In2Ga4PAs5 in Cm, neutral As vacancy (site 2 of 5), 36-atom cell | M05-2X (remark: doubtful) | total magnetization of the cell: 0.000 μ_B | maximum spin magnetic moment on a single atom: 0.000 μ_B
Ba3UAgS6 in R-3c, Cd substituting for Ag, 1 in 4 | PBEsol | total magnetization of the cell: 5 μ_B | maximum spin magnetic moment on a single atom: 1.307 μ_B
chalcopyrite cadmium germanium phosphide in I-42d, Sc at the Cd position, 1 in 8 | r²SCAN+rVV10 (remark: doubtful: the moment doesn't fit the electron count, so bands are partly filled on this k-mesh) | total magnetization of the cell: 0.704 μ_B | maximum spin magnetic moment on a single atom: 0.237 μ_B
double perovskite strontium aluminum tantalate in Fm-3m, Lu at the Ta position, 1 in 4 | TASK | total magnetization of the cell: 2 μ_B | maximum spin magnetic moment on a single atom: 0.175 μ_B
Mg5ZnO6 in P-4m2, P at the O position (site 1 of 3), 1 in 12 | PBEsol+SOC | total magnetization of the cell: 0.999 μ_B | maximum spin magnetic moment on a single atom: 0.318 μ_B | maximum on-site orbital magnetic moment (absolute value): 0.001 μ_B
ZnIn2MnO6 in R3, Ge at the In position (site 1 of 2), 1 in 8 | r²SCAN | total magnetization of the cell: 13 μ_B | maximum spin magnetic moment on a single atom: 2.945 μ_B
rutile vanadium dioxide in P4_2/mnm, C at the O position, 1 in 16 | HSE06 | total magnetization of the cell: 6 μ_B | maximum spin magnetic moment on a single atom: 1.408 μ_B
Mg3Cd3Se4Te2 in P3m1, Bi substituting for Te (next to 4 Cd), 1 in 8 | r²SCAN (remark: doubtful: the moment doesn't fit the electron count, so bands are partly filled on this k-mesh) | total magnetization of the cell: 0.778 μ_B | maximum spin magnetic moment on a single atom: 0.240 μ_B
MgNiP2O7 in C2, As at the O position (site 1 of 4), 1 in 21 | PBEsol | total magnetization of the cell: 7 μ_B | maximum spin magnetic moment on a single atom: 1.633 μ_B
InGa2AlSe4 in P3m1, Zn at the Al position (next to 1 In and 3 Se), 1 in 6 | r²SCAN+rVV10 (remark: doubtful) | total magnetization of the cell: 0.125 μ_B | maximum spin magnetic moment on a single atom: 0.014 μ_B
RuSeTe in P2_13, neutral Ru antisite on the Te site, 24-atom cell | r²SCAN+rVV10 | total magnetization of the cell: 2 μ_B | maximum spin magnetic moment on a single atom: 1.237 μ_B
kieserite-type H2MnSeO5, neutral Mn antisite on the Se site, 36-atom cell | revTPSS (remark: not the ground state) | total magnetization of the cell: 21 μ_B | maximum spin magnetic moment on a single atom: 4.433 μ_B
magnesium hafnate (MgHfO3) in R-3, neutral interstitial Hf, 40-atom cell | AK13 | total magnetization of the cell: 2 μ_B | maximum spin magnetic moment on a single atom: 1.067 μ_B
Ba3TiFe2O9 in P-3m1, neutral Li interstitial, 30-atom cell | PBEsol+SOC (remark: doubtful: the moment doesn't fit the electron count, so bands are partly filled on this k-mesh) | total magnetization of the cell: 15.6 μ_B | maximum spin magnetic moment on a single atom: 3.115 μ_B | maximum on-site orbital magnetic moment (absolute value): 0.030 μ_B
SbSeCl in R-3m, Ge at the Sb position, 1 in 8 | r²SCAN+rVV10 (remark: doubtful: the moment doesn't fit the electron count, so bands are partly filled on this k-mesh) | total magnetization of the cell: 0.852 μ_B | maximum spin magnetic moment on a single atom: 0.172 μ_B
BaMnS2O8 in P321, neutral vacancy on the O sublattice (4-fold site), 36-atom cell | r²SCAN+rVV10 | total magnetization of the cell: 15 μ_B | maximum spin magnetic moment on a single atom: 4.401 μ_B
LiBa2GaS4 in P21/m, As substituting for S (site 1 of 3), 1 in 16 | PBEsol | total magnetization of the cell: 1 μ_B | maximum spin magnetic moment on a single atom: 0.358 μ_B
In5GaP4As2 in P3m1, neutral As interstitial, 36-atom cell | r²SCAN0 (remark: doubtful) | total magnetization of the cell: 0.000 μ_B | maximum spin magnetic moment on a single atom: 0.000 μ_B
LaFeAl2O6 in R3, neutral vacancy on the Al sublattice (site 1 of 2), 40-atom cell | r²SCAN+rVV10 (remark: not the ground state) | total magnetization of the cell: 17 μ_B | maximum spin magnetic moment on a single atom: 3.744 μ_B
CuBS2 in I-42d, Au substituting for B, 1 in 8 | r²SCAN+rVV10 (remark: doubtful: the moment doesn't fit the electron count, so bands are partly filled on this k-mesh) | total magnetization of the cell: 0.593 μ_B | maximum spin magnetic moment on a single atom: 0.049 μ_B
1T-niobium disulfide, vanadium at the Nb position, 1 in 9 | r²SCAN (remark: doubtful) | total magnetization of the cell: 2.256 μ_B
CaPdO3 in Cmcm, neutral Pd-on-Ca antisite, 30-atom cell | WC | total magnetization of the cell: 2 μ_B | maximum spin magnetic moment on a single atom: 0.907 μ_B
ilmenite nickel titanate in R-3, Bi at the Ti position, 25% Bi | r²SCAN (remark: not the ground state) | total magnetization of the cell: 7 μ_B | maximum spin magnetic moment on a single atom: 1.634 μ_B
GeSi3 in Pm, neutral vacancy on the Si sublattice (site 11 of 12), 32-atom cell | HISS (remark: doubtful) | total magnetization of the cell: 0.250 μ_B | maximum spin magnetic moment on a single atom: 0.083 μ_B
Fr2CrSe2 in Ibam, Li at the Cr position, 1 in 6 | HSE06 | total magnetization of the cell: 19 μ_B | maximum spin magnetic moment on a single atom: 3.522 μ_B
RhTe6I3 in R-3c, Ni at the Rh position, 1 in 4 | vdW-DF-C09 | total magnetization of the cell: 1 μ_B | maximum spin magnetic moment on a single atom: 0.471 μ_B
Na2AgTlCl6 in R3, Pb at the Tl position, 1 in 4 | r²SCAN+rVV10 (remark: doubtful) | total magnetization of the cell: 0.000 μ_B | maximum spin magnetic moment on a single atom: 0.000 μ_B
HgZn7S4Te4 in P3m1, P at the Te position (site 4 of 4), 1 in 12 | r²SCAN (remark: doubtful) | total magnetization of the cell: 0.311 μ_B | maximum spin magnetic moment on a single atom: 0.055 μ_B
CsNa2H2F in Immm, neutral F vacancy, 30-atom cell | BEEF-vdW | total magnetization of the cell: 1 μ_B | maximum spin magnetic moment on a single atom: 0.025 μ_B
RbSc5Te8 in C2/m, neutral vacancy on the Te sublattice (site 2 of 4), 28-atom cell | SCAN+rVV10 (remark: doubtful: the moment doesn't fit the electron count, so bands are partly filled on this k-mesh) | total magnetization of the cell: 1.558 μ_B | maximum spin magnetic moment on a single atom: 0.188 μ_B
Mn3GeSn2 in P6/mmm, Mg at the Sn position, 1 in 12 | r²SCAN (remark: doubtful) | total magnetization of the cell: 45.81 μ_B
Ba2ZnO3 in C2/c, Ru at the Zn position, 1 in 4 | PBEsol (remark: doubtful: a missing or small moment may come from starting with too little spin, or none) | total magnetization of the cell: 2 μ_B | maximum spin magnetic moment on a single atom: 1.083 μ_B